Calculated properties

* reaction Co(iPr-amd)2* → Co(iPr-amd)* + iPr-amd* on Si-terminated CoSi2(111), iPr-amd: N,N'-diisopropylacetamidinate: rev-vdW-DF2 r(Co···N) of the scissile bond in the transition structure 2.68 angstrom, absolute value of the transition-state imaginary frequency, frozen slab 97 cm⁻¹, Bader charge on the adsorbate in the transition state (net) -1.06 e, ZPE correction to the forward barrier 0.00 eV